First-principles data

crystal  case  theory  result
gaseous GeOI2⁻  doublet, anion of: diiodooxogermanium  ωB97X-D3(BJ)  zero-point energy EZP 0.103 eV
gaseous W(OH)3⁻  triplet, anion of: trihydroxotungsten  ωB97X-D3(BJ)  zero-point energy EZP 1.061 eV; lowest harmonic wavenumber ν̃_min 156 cm-1; ω_max (harmonic) 3742 cm-1